Compound & Case & Method & Remark & Result \\
\hline
pristine (111) facet of Cu & ordered monolayer of the carboxylic acid C7H6O2 (R-COOH → RCOO* + ½ H2, R = phenyl), 4.55 molecules/nm², 2 per cell & r²SCAN+rVV10 on rev-vdW-DF2 geometries & not checked against measurements & average reaction energy per adsorbate (uncoated surface and gas as reference, negative = favourable) -1.25 eV; bare-substrate work function 4.96 eV \\
alpha-phase Al2O3 with a clean exposed (0001) plane & ordered monolayer of the sulfonic acid C6H6O3S (R-SO3H → RSO3* + H*, R = phenyl, H* on a surface anion), 5.11 molecules/nm², 2 per cell & r²SCAN+rVV10 on rev-vdW-DF2 geometries & not checked against measurements; includes a rearrangement of the surface & average reaction energy per adsorbate (uncoated surface and gas as reference, negative = favourable) -2.94 eV \\